DFT results

H-passivated 4H-SiC(000-1), one H per surface C, after H→Br exchange of 9.2 atoms per nm², reaction H(surface) + HBr(g) → Br(surface) + H2(g), 0.98 nm² supercell; HSE06//r2SCAN+rVV10 (remark: r2SCAN+rVV10 missed its lab check on metals; a rebuilt layer, which a real surface needn't reach; on the hexagonally stacked one of this polytype's two terraces); mean reaction energy (from zero up to this coverage) 1.61 eV; mean reaction energy (from 6.1 per nm² up to this coverage) 2.59 eV
initially bare GaN(10-10), after adsorbing 8.1 Cl per nm², reaction Cl(g) → Cl(surface), 0.99 nm² cell; rev-vdW-DF2//r2SCAN+rVV10 (remark: not checked against measurements; a rebuilt layer, which a real surface needn't reach); mean reaction energy (from zero up to this coverage) -2.91 eV
Si(111)-F surface with 5.2 nm⁻² of additional adsorbed F on top of one F per top Si atom, reaction 1/2 F2(g) → F(surface), 1.15 nm² supercell; rev-vdW-DF2//r2SCAN+rVV10 (remark: r2SCAN+rVV10 missed its lab check on metals; a rebuilt layer, which a real surface needn't reach); mean reaction energy (from zero up to this coverage) -3.71 eV; mean reaction energy (from 3.5 per nm² up to this coverage) -3.88 eV
initially unpassivated tungsten (110) surface with nitrogen adsorbed to an areal density of 1.2 atoms/nm², reaction NH3(g) → N(surface) + 3/2 H2(g), 0.85 nm² supercell; RPBE//r2SCAN+rVV10 (remark: r2SCAN+rVV10 missed its lab check); mean reaction energy (from zero up to this coverage) -0.74 eV
initially pristine α-quartz SiO2(0001) siloxane surface in which 7.0 oxygen atoms per nm² have each been exchanged for 2 Cl, reaction O(surface) + 2 HCl(g) → 2 Cl(surface) + H2O(g), 1.44 nm² supercell; HSE06//r2SCAN+rVV10 (remark: not checked against measurements; a rebuilt layer, which a real surface needn't reach); mean reaction energy (from zero up to this coverage) 0.15 eV; mean reaction energy (from 4.9 per nm² up to this coverage) 0.78 eV
initially bare Rh(100), after adsorbing 3.5 N per nm², reaction 1/2 N2(g) → N(surface), 1.15 nm² cell; r2SCAN+rVV10 (remark: this method missed its lab check; its electronic state is in doubt); mean reaction energy (from zero up to this coverage) -0.71 eV; mean reaction energy (from 0.9 per nm² up to this coverage) -0.71 eV
initially clean TiO2-ended tetragonal SrTiO3(001) slab in which 2.5 O nm⁻² have each been replaced by 2 F, reaction O(surface) + F2(g) → 2 F(surface) + 1/2 O2(g), 1.21 nm² supercell; rev-vdW-DF2//r2SCAN+rVV10 (remark: not checked against measurements); mean reaction energy (from zero up to this coverage) -5.29 eV
hydroxylated m-ZrO2 (001) surface, bridging OH density 7.5 nm⁻², following replacement of 7.5 OH nm⁻² by F, reaction OH(surface) + 1/2 F2(g) → F(surface) + 1/2 O2(g) + 1/2 H2(g), 1.07 nm² supercell; HSE06//r2SCAN+rVV10 (remark: not checked against measurements); mean reaction energy (from zero up to this coverage) -0.73 eV
Ge(110), with one H on each top Ge atom, after adsorbing 0.7 HF per nm², reaction HF(g) → HF(surface, split or whole), 1.36 nm² cell; r2SCAN+rVV10 (remark: this method missed its lab check on metals; a rebuilt layer, which a real surface needn't reach); mean reaction energy (from zero up to this coverage) 0.13 eV
rearranged form of fluorinated α-Al2O3(1-102), with terminal F and bridging F, after adsorbing 6.6 HF per nm², reaction HF(g) → HF(surface, split or whole), 1.22 nm² cell; rev-vdW-DF2//r2SCAN+rVV10 (remark: not checked against measurements; a rebuilt layer, which a real surface needn't reach); mean reaction energy (from zero up to this coverage) -1.15 eV; mean reaction energy (from 4.9 per nm² up to this coverage) -0.73 eV
Br-covered ZrN(100) at a coverage of 7.2 Br atoms/nm², starting from the clean surface, reaction HBr(g) → Br(surface) + 1/2 H2(g), 0.84 nm² supercell; rev-vdW-DF2//r2SCAN+rVV10 (remark: not checked against measurements); mean reaction energy (from zero up to this coverage) -1.93 eV